amorphous multicomponent oxide with In, Ga and Zn cations in a mole ratio of 1:4:1, Ga atom (bonded to 4 O; 3.50 Å from the defect) at an O vacancy (charge +2; the missing O was bonded to 1 Ga and 2 Zn; nearest metals Ga at 2.2 Å, Zn at 2.4 Å, Zn at 2.6 Å, Ga at 3.2 Å and Ga at 3.5 Å)
functional: LAK on r²SCAN geometries
remark: such values missed their lab check; a learned potential made the glass; includes a lasting rearrangement of the glass
⁷¹Ga NMR quadrupolar coupling parameter C_Q: 10.5 MHz

amorphous Ga-Zn oxide (Ga:Zn = 1:1), Ga atom (bonded to 5 O at 1.90 to 2.09 Å), defect-free, quenched sample 7
functional: HSE06 on r²SCAN geometries
remark: such values missed their lab check; a learned potential made the glass
⁷¹Ga NMR quadrupolar coupling parameter C_Q: -19.2 MHz

indium gallium oxide (amorphous, 1 In per 5 Ga), Ga atom (bonded to 4 O; 3.32 Å from the defect) at interstitial H (charge -1; as a hydroxyl; nearest metals Ga at 2.4 Å, Ga at 2.5 Å, Ga at 2.5 Å, Ga at 2.7 Å and Ga at 2.8 Å)
functional: LAK on r²SCAN geometries
remark: such values missed their lab check; a learned potential made the glass; metals trap two of the electrons, and in HSE06 such forms are almost never as stable as charge +1; the sign means little, as η is near 1
⁷¹Ga NMR quadrupolar coupling parameter C_Q: 13.6 MHz

Ga<sub>2</sub>O<sub>3</sub> in the amorphous state, Ga atom (bonded to 5 O at 1.84 to 2.25 Å), defect-free, melt-quenched sample 6
functional: DFT (r2SCAN)
remark: such values missed their lab check; a learned potential made the glass
⁷¹Ga NMR quadrupolar coupling parameter C_Q: -12.3 MHz
electric-field-gradient (EFG) asymmetry η: 0.10